aqueous [Mn(C3H2O4)(H2O)4], octahedral, sextet, ligand bound by 2 carboxyl O; ligand, in any protonation state: malonate / ωB97M-V/SMD//B3LYP-D4 with no outer waters / highest occupied MO energy -8.813 eV / orbital energy of the possibly diffuse LUMO 0.518 eV / ΔE_solv (continuum model) -290.2 kJ/mol / molecular electric dipole moment 21.97 D
amorphous InGaZnO4 of low density (5.53 g/cm³), Ga atom (bonded to 4 O; 3.67 Å from the defect) at interstitial H (charge +1; as a hydroxyl; nearest metals Zn at 2.3 Å, Ga at 2.5 Å, In at 2.6 Å, Zn at 2.8 Å and In at 2.9 Å) / r2SCAN meta-GGA (remark: not checked against measurements; a learned potential made the glass; without the cell's charged background, about 0.2 eV higher per unit of positive charge; with the core hole its sign may differ) / initial-state ΔBE(Ga 1s) vs. the Ga mean in the defect-free film 0.08 eV / initial-state Ga 1s core-level binding energy shift relative to the same atom in the defect-free structure 0.06 eV
symmetric Σ25 (710) [001] tilt grain boundary of FCC Cu / r2SCAN meta-GGA (remark: not checked against measurements; a lower structure may exist; may depend on the cell's size) / interfacial work of separation 2.86 J m⁻²
gas-phase reaction Al(C2H5)2Cl → Al(C2H5)Cl + C2H5 / r2SCAN-D4//PBE0-D3(BJ) (remark: not checked against measurements) / 298 K enthalpy of reaction 290.4 kJ/mol